DFT results

PBEsol predicts that MgPtGa (space group P63/mmc) has an electronic DOS in a window of about ±0.2 eV centered on the Fermi energy of 0.304 states/eV per atom and a total energy with respect to the I4mm structure of -64.43 meV per atom.
PBEsol gives HfOS (space group No. 198) (uniaxial strain ∥ [001]: -1.5%) a frequency of the lowest Γ-point optical mode (negative values denote imaginary frequencies) of 102.8 1/cm, an average ε∞ of 7.353 and a zero-frequency electronic refractive index (directional average) of 2.712.
r2SCAN predicts that AgCu2S2O10 (space group No. 12) has a lattice parameter a of 7.430 Å, a b lattice parameter of 6.540 Å, a cell length c of 8.078 Å, a calculated density of 4.236 g/cm^3, an average nearest-neighbor distance ⟨dNN⟩ of 1.565 Å and an angle β between the conventional lattice vectors a and c of 113.5 deg.
r2SCAN predicts that Sn2HfO4 (space group No. 135) has a harmonic mean of the directional hole effective masses of 1.561 mₑ, a VRH shear modulus G of 20.50 GPa, an isotropic Young's modulus in the Voigt–Reuss–Hill (VRH) scheme of 55.60 GPa, an elastic constant C11 of 71.73 GPa and an elastic constant C12 of 67.77 GPa.
rVV10 gives ordered SnTe0.25S1.75 (space group No. 156) a VRH shear modulus G of 18.32 GPa, an isotropic Young's modulus in the Voigt–Reuss–Hill (VRH) scheme of 46.46 GPa, an elastic constant C11 of 102.8 GPa, an elastic constant C12 of 30.70 GPa and an elastic constant C13 of 16.73 GPa.
PBEsol predicts that CeRhIn (space group P-62m) (+1.5% biaxial strain in the (0001) plane) has a mean atomic volume of 21.3 Å3/atom.
r2SCAN+D3(BJ) gives C5H10N2Te2 (space group No. 15) (pressure: 6 GPa) a lattice parameter a of 9.770 Å, a b lattice parameter of 8.977 Å, a cell length c of 7.388 Å, a calculated density of 3.623 g/cm^3, an average nearest-neighbor distance ⟨dNN⟩ of 1.237 Å and a shortest Te–neighbor distance in the first coordination shell of 2.198 Å.
r2SCAN predicts that Ba3As2Sb (space group No. 189) ((10-10) in-plane biaxial strain of -1.2%) has a calculated band-gap energy of 0.44 eV.